Zr₈Zn₇Cu (Fd3̄m, No. 227), large pair separation | r2SCAN | minimum Cu–Cu separation 5.744 Å